{"compound": "orthorhombic ordered Mg0.75Zn0.25O", "space_group": "#31", "method": "hybrid DFT (HSE06)", "calculated energy gap [eV]": 4.52}
{"compound": "GaSi3C3N", "space_group": "R3m", "method": "DFT (r2SCAN)", "calculated energy gap [eV]": 2.02}
{"compound": "tetragonal Sn3GaPd2", "space_group": "#122", "method": "DFT (r2SCAN)", "calculated energy gap [eV]": 0.00}
{"compound": "trigonal Pr18LiCs17S36", "space_group": "#156", "method": "HSEsol", "remark": "4f levels left out", "calculated energy gap [eV]": 2.86}
{"compound": "rhombohedral RuInSr2O6", "space_group": "#148", "method": "hybrid DFT (HSE06)", "calculated energy gap [eV]": 2.66}
{"compound": "MgSnBi2", "space_group": "I-42d", "method": "r2SCAN+rVV10", "calculated energy gap [eV]": 0.00}
{"compound": "monoclinic MoO3 (molybdic oxide)", "space_group": "#13", "observed": "MoO3 (Pnma): band gap 2.9 eV", "method": "hybrid DFT (HSE06)", "calculated energy gap [eV]": 3.10}
{"compound": "triclinic W3O11PF", "space_group": "#1", "method": "HSE06+D3", "calculated energy gap [eV]": 2.71}
{"compound": "orthorhombic Co3Lu2O7", "space_group": "#58", "method": "hybrid DFT (HSE06)", "calculated energy gap [eV]": 1.09}
{"compound": "Ba2MgO3", "space_group": "Immm", "method": "hybrid DFT (HSE06)", "calculated energy gap [eV]": 2.82}
{"compound": "CsCa8Ga9Ta2Si6TeO42", "space_group": "C2", "method": "DFT-PBEsol", "calculated energy gap [eV]": 3.14}
{"compound": "triclinic Nd24C2O35", "space_group": "#2", "method": "DFT (r2SCAN)", "remark": "4f levels left out", "calculated energy gap [eV]": 3.64}
{"compound": "monoclinic SrO2 (strontium dioxide)", "space_group": "#15", "method": "r2SCAN0", "calculated energy gap [eV]": 6.50}
{"compound": "Sr2HfZrO6", "space_group": "P21/c", "method": "hybrid DFT (HSE06)", "calculated energy gap [eV]": 5.55}
{"compound": "SrPoO3", "space_group": "Pna21", "method": "hybrid DFT (HSE06)", "calculated energy gap [eV]": 3.51}
{"compound": "cubic Al3Lu2La3O12", "space_group": "#230", "method": "DFT (r2SCAN)", "calculated energy gap [eV]": 3.87}
{"compound": "Pt3CuSn6", "space_group": "P-3m1", "system": "no spin", "method": "DFT (r2SCAN)", "calculated energy gap [eV]": 0.00}
{"compound": "monoclinic Mo2WNb2O14", "space_group": "#12", "method": "r2SCAN+rVV10", "calculated energy gap [eV]": 2.17}
{"compound": "orthorhombic Pa2PbO6", "space_group": "#71", "method": "DFT (r2SCAN)", "calculated energy gap [eV]": 2.02}
{"compound": "trigonal BeBaGeO4", "space_group": "#159", "method": "hybrid DFT (HSE06)", "calculated energy gap [eV]": 5.73}
{"compound": "Pr2SeS2", "space_group": "I-42d", "method": "HSE06+D3", "remark": "4f levels left out", "calculated energy gap [eV]": 2.18}
{"compound": "orthorhombic AlBe2SbTe2", "space_group": "#36", "method": "r2SCAN+rVV10", "calculated energy gap [eV]": 1.79}
{"compound": "orthorhombic VAuO3", "space_group": "#74", "method": "hybrid DFT (HSE06)", "calculated energy gap [eV]": 1.57}
{"compound": "tetragonal W2TiB4", "space_group": "#131", "method": "DFT (r2SCAN)", "calculated energy gap [eV]": 0.00}